{"compound": "PbSnSe₄O₁₂", "space_group": "P1̄, triclinic", "method": "WC", "alloy formation enthalpy from the P21/c parent compounds SnSe₂O₆ and PbSe₂O₆ [meV atom⁻¹]": -2.055}